V3Re4 intermetallic (space group R-3) by PET-OMAD-S (machine-learned potential) => formation energy -0.29 eV atom⁻¹
K3OsS4 (potassium osmium sulfide) (space group I4/mmm) by HSE06 (remark: doubtful: it includes the strain energy of another functional's geometry) => formation energy -0.54 eV atom⁻¹
Co3Pt8 intermetallic (space group C2/m) by r2SCAN (remark: doubtful: it includes the strain energy of another functional's geometry) => formation energy -0.11 eV atom⁻¹
NaAuS2 (sodium gold sulfide) (space group Cmcm) by HSE06 => formation energy -0.48 eV atom⁻¹
YS2 (yttrium sulfide) (space group P21/c) by PET-OMat-S (machine-learned potential) => formation energy -1.74 eV atom⁻¹
WSn3S2Se6 (space group P3m1) by N12 (remark: doubtful: it includes the strain energy of another functional's geometry) => formation energy -0.25 eV atom⁻¹
Li2ThAs2 (lithium thorium arsenide) (space group P-3m1) by HSE06 => formation energy -1.19 eV atom⁻¹
Ge3Si6C (space group Imm2) by PBEsol => formation energy 0.21 eV atom⁻¹